First-principles data

We ran r²SCAN on C2GaInSc4 (space group P-6m2) and found that its formation energy per atom is -0.65 eV atom⁻¹.
We ran r2SCAN+rVV10 on Br2ILa2 (space group C2/m) and found that its formation energy per atom is -1.72 eV atom⁻¹.
When F6LiNiRb2 (space group I4/mmm) is calculated with r2SCAN+U, the formation energy per atom is -2.67 eV atom⁻¹.
When LiS3ThTl (space group Cmcm) is calculated with r2SCAN+rVV10, the formation energy per atom is -1.61 eV atom⁻¹.
When S4SnZn2 (space group I-42m) is calculated with r²SCAN, the formation energy per atom is -0.73 eV atom⁻¹.
When breathing pyrochlore Cr4InLiS8 is calculated with r²SCAN, the formation energy per atom is -1.10 eV atom⁻¹.
When CaSiO3 (calcium metasilicate) (space group C2/m) is calculated with r²SCAN, the formation energy per atom is -3.24 eV atom⁻¹. When CaSiO3 (β (wollastonite), P-1) is measured, the formation enthalpy is -378.6 kcal/mol (298 K).
When AtBi2O4Y (space group P4/mmm) is calculated with r²SCAN, the formation energy per atom is -2.04 eV atom⁻¹.
We ran r²SCAN on Mo4NiV5 (space group P4/mmm) and found that its formation energy per atom is -0.10 eV atom⁻¹.
When FeNi2RhN (space group P4/mmm) is calculated with r²SCAN, the formation energy per atom is -0.05 eV atom⁻¹.
We ran r2SCAN+rVV10 on AlTe (aluminum monotelluride) (space group R-3m) and found that its formation energy per atom is -0.44 eV atom⁻¹.
We ran r²SCAN on Ni2ScSn2Ta (space group Pmn2_1) and found that its formation energy per atom is -0.55 eV atom⁻¹.
We ran r²SCAN on AlBaPt2 (space group Pmmn) and found that its formation energy per atom is -0.98 eV atom⁻¹.
When In3Na4S8Sc (space group R-3m) is calculated with r²SCAN, the formation energy per atom is -1.32 eV atom⁻¹.
We ran r²SCAN on Al3F12K2Li (space group R-3m) and found that its formation energy per atom is -3.64 eV atom⁻¹.
When GaNbNi (space group P-6m2) is calculated with r²SCAN, the formation energy per atom is -0.35 eV atom⁻¹.
When Cl6KRbU (space group P-31c) is calculated with r2SCAN+U, the formation energy per atom is -2.21 eV atom⁻¹.
We ran r²SCAN on AgNdSn (space group P6_3mc) and found that its formation energy per atom is -0.70 eV atom⁻¹.
When H4SeTm2 (space group R-3m) is calculated with r²SCAN, the formation energy per atom is -1.12 eV atom⁻¹.
We ran r2SCAN+rVV10 on Ga2Se3 (gallium(III) selenide) (space group P2_1/c) and found that its formation energy per atom is -0.66 eV atom⁻¹. As measured, Ga2Se3 (phase not stated) has a formation enthalpy of -0.84127 eV/atom (298 K).
We ran r²SCAN on La2O4 (space group Immm) and found that its formation energy per atom is -3.06 eV atom⁻¹.
When TiRhZn2 (space group F-43m) is calculated with r²SCAN, the formation energy per atom is -0.45 eV atom⁻¹.
We ran r²SCAN on Cu4Si6Ti3 (space group I4/mmm) and found that its formation energy per atom is -0.40 eV atom⁻¹.
We ran r²SCAN on BaSrH2Se (space group Cmcm) and found that its formation energy per atom is -1.31 eV atom⁻¹.